Simulation summary

When Sr2CaH6 (Pnma) is calculated with r2SCAN, the incompressibility is 42 GPa.

We ran r2SCAN+U on F₅Fe₂O₂Sc (P2₁/c) and found that its incompressibility is 91 GPa.

We ran LAK on P₆Si₅Zn₃ (R3) and found that its incompressibility is 91 GPa.

We ran r2SCAN on LuZrO3F (R-3m) and found that its incompressibility is 193 GPa.